Calculated properties

When Ti5VRh6(112) [Immm] is calculated with DFT-LDA, the γ_surf is 2.68 J/m².